At the HSE06 level, a (11-20)-oriented surface of MgCdSeTe in R3m (8.8 Å thick film) shows a theoretical energy band gap of 2.7 eV.
According to r2SCAN, Fe₃Ga₂SiGe₃ in Cmcm has a formation energy from the elements of 0.1 eV/atom.
At the PBEsol level, a neutral Zn vacancy (site 1 of 5) in MgZn5S2Se4 in Cm (24-atom cell, from the pure elements) (remark: doubtful) shows a formation energy of 3.4 eV.
According to BLYP, a (100)-oriented surface of W₂CoPt in I4/mmm (7.5 Å thick film) (remark: doubtful: it includes the strain energy of another functional's geometry) has a surface energy γ of 2.1 J/m2.
According to LC-ωPBE, a vanadium substitutional on Pb in calcium hexafluoroplumbate in Fm-3m (1 of 4 replaced) has a net spin magnetization integrated over the cell of 1 μ_B and a maximum spin magnetic moment on a single atom of 1.029 μ_B.
At the vdW-DF2 level, a neutral Sr vacancy in SrHfO3 in R-3 (30-atom cell) shows a net spin magnetization integrated over the cell of 2 μ_B and a maximum spin magnetic moment on a single atom of 0.240 μ_B.
At the r2SCAN level, Br_Cl in Tl₂ReCl₆ in Fm-3m (1 of 24 replaced) (remark: not the ground state) shows a lattice constant a of 9.922 angstrom, an avg. dopant–NN distance of 2.511 angstrom and a relative change in volume per atom of 0.731 %.
At the PBEsol level, Li_K in sodium potassium niobate in Pm (1 of 4 replaced) shows a substitution energy of 0.3 eV.
According to PBEsol, Cu_Cr× in breathing pyrochlore CuGaCr₄S₈ (28-atom supercell) (remark: not the ground state; doubtful: the moment doesn't fit the electron count, so bands are partly filled on this k-mesh) has a DOS near E_F (about ±0.4 eV) of 0.340 states/eV per atom, a spin polarization ratio near the Fermi energy of 65.13 %, a net spin magnetization integrated over the cell of 18.8 μ_B and a maximum spin magnetic moment on a single atom of 2.676 μ_B.
At the HSE06 level, P_As× (next to 3 Ga and 1 In) in In₃Ga₂P₂As₃ in Cm (30-atom supercell, elemental reference states) shows a formation energy of 0.0 eV.
At the r2SCAN level, a (100)-oriented surface of LaIrGeN in P4/nmm (10.1 Å thick film) shows a work function Φ of 3.3 eV.
According to PBEsol, Sr₂HfTe₄ in Pbam (remark: doubtful: the gap is so narrow that the bands may be inverted) has a CBM effective mass of 0.36 m_e.
At the LDA level, Zr6Ti3VAg2 in I4mm shows a magnetization M of 0.0 μB/atom.
At the HSE06 level, La2BiSbO8 in C2 shows a theoretical energy band gap of 3.0 eV.
According to HSE12, a (100) film of Cs2MoOF5 (about 10 Å thick ({110} on the underlying cubic axes), with Cl for the outermost F) has a magnetization M of 0.1 μB/atom.
According to PBEsol, a neutral Al vacancy (next to 6 Al, 3 Cu and 3 Pt) in Pt2Cu3Al2 in R3m (28-atom cell) has a DOS near E_F (about ±0.4 eV) of 0.446 states/eV per atom.
According to PBEsol, a (001)-oriented surface of alpha-gallium(II) bromide (5.0 Å thick film) has a valence band maximum below the vacuum level of 6.5 eV.
According to SevenNet-l3i5 (machine-learned potential), C_Se in 2H-tantalum diselenide in P6₃/mmc (1 of 16 replaced) (remark: doubtful: it includes the strain energy of another functional's geometry) has a substitution energy of 3.2 eV.
According to r2SCAN, Ge_Ga (site 3 of 3) in HfNi₆Ga₆ in C2/m (1 of 12 replaced) has a DOS near E_F (about ±0.4 eV) of 0.577 states/eV per atom.
According to r²SCAN+rVV10, a sheet of IrNiSe4 in C2/m (3 layers) has a work function Φ of 5.6 eV.
At the HSE12s+SOC level, WInO₄ in P2₁/c shows a theoretical energy band gap of 0.0 eV.
According to PBEsol, Mg₇In in P-6m2 has a formation energy from the elements of 0.0 eV/atom.
At the HSE06 level, the (001) surface of FeCo2 in C2/m (4.0 Å film) shows a work function Φ of 4.7 eV.
At the PBEsol level, Mn_Al× (site 1 of 3) in MnAl₅ in P6₃22 (36-atom supercell) shows an average outward movement of the atoms coordinating the defect site of -0.021 angstrom and a maximum displacement of a host atom from its unrelaxed position of 0.122 angstrom.
At the HSE06 level, a (11-20)-oriented surface of CdZn₂S₂Se in R3m (7.9 Å thick film) shows a valence band maximum below the vacuum level of 6.5 eV.
At the r2SCAN level, CuAgB₂C₈N₈ in F-43m shows a median photon energy of the optical transitions of 7.925 eV.
According to HSE06, Sc₃MnS₄ in Pm-3m (remark: doubtful: it includes the strain energy of another functional's geometry) has a ΔE_mix vs. Fm-3m ScS and Fm-3m MnS of 10.10 meV/atom.
At the PBEsol level, Nb₂CoSi₂ in C2/m shows a lowest zone-center optical phonon frequency (negative if imaginary) of 133.3 cm⁻¹.
At the PBEsol level, LaPtPdIn in P6₃mc (remark: without LO-TO splitting) shows a top zone-centre optical mode of 167 cm⁻¹.
According to TM, Ir substituting for Rh (8-fold site) in Rh3NiZn4 in P4/mmm (1 in 12) (remark: doubtful: it includes the strain energy of another functional's geometry) has a substitution energy of 0.5 eV.
At the AM05 level, W_Sn in NaCl-type tin(II) selenide (1 of 16 replaced) (remark: doubtful: it includes the strain energy of another functional's geometry) shows a substitution energy of 3.5 eV.
According to MACE-MPA-0 (machine-learned potential), MnSn₄Te₅ in I4 has an average volume per atom of 31 A^3/atom.